First-principles data

formula & symmetry & case & method & remark & result \\
\hline
Al$_8$Te$_3$Se$_2$S$_3$ & P4mm, no. 99 & - & DFT (PBE) & - & density of states within about 0.4 eV of the Fermi level 0.293 states/eV per atom \\
In2PAs & P3m1 & -0.5% uniaxial strain along [0001] & DFT (PBEsol) & - & lattice constant a 4.226 Å; lattice constant c 6.903 Å; density 5.218 g/cm³; mean distance to the nearest neighbour 2.569 Å; shortest distance from In to its first shell of neighbours 2.549 Å; longest distance from In to its first shell of neighbours 2.632 Å \\
CdCu$_3$SnSiO$_8$ & R3m, no. 160 & under biaxial strain of -3% in the (0001) plane & DFT (r2SCAN) & - & largest spin moment on one atom 0.670 μB \\
RbK2Mn2F7 & I4/mmm & +1% biaxial strain in the (001) plane & PBE0 & not the ground state & calculated band gap 4.94 eV \\
GeSe & - & sheet, +1.5% uniaxial strain along a shortest lattice vector & HSE06@PBE & - & electron affinity 3.26 eV \\
SnGeSiSe$_6$ & Cc, no. 9 & - & RPBE & doubtful: it includes the strain energy of another functional's geometry & energy of formation -0.24 eV per atom \\
Sc$_5$YN$_6$ & C2/m, no. 12 & - & DFT (r2SCAN) & - & volume 11.9 Å³ per atom \\
Pd$_3$PtGe$_2$Sn$_2$ & Pm, no. 6 & - & DFT (PBEsol) & - & volume 17.5 Å³ per atom \\
CaPd$_5$ & P6/mmm, no. 191 & - & DFT (PBEsol) & - & density of states within about 0.2 eV of the Fermi level 0.848 states/eV per atom \\
Mo$_3$InTe$_3$ & P6$_3$/m, no. 176 & +2% axial strain in the [11-20] direction & DFT (PBE) & - & lowest optical phonon at the zone centre (negative if imaginary) 26.17 cm⁻¹ \\
Sn (elemental tin) & P4/nmm, no. 129 & -1% axial strain in the [001] direction & DFT (PBEsol) & - & density of states within about 0.4 eV of the Fermi level 0.538 states/eV per atom; highest zone-centre vibration of the computed cell 120.5 cm⁻¹; energy relative to the unstrained cell 23.45 meV/atom; uniaxial stress, positive in tension -0.983 GPa \\
Li2BiNbO6 & R3 & +1.5% uniaxial strain along [0001] & DFT (PBEsol) & - & energy relative to the unstrained cell 1.238 meV/atom; uniaxial stress, positive in tension 2.680 GPa \\
Ga$_4$TeSe$_2$S & P3m1, no. 156 & +1% axial strain in the [11-20] direction & PBE+D3(BJ) & - & mean electron mass 0.11 electron masses \\
Li$_2$La$_2$Ti$_3$O$_{10}$ & I4/mmm, no. 139 & - & DFT (PBEsol) & - & mean electron mass 0.58 electron masses \\
Mg$_2$CdZnSe$_4$ & P4mm, no. 99 & - & RPBE & - & energy of formation -0.84 eV per atom \\
L12 Fe$_3$Ni & - & - & DFT (PBE) & - & volume 11.6 Å³ per atom \\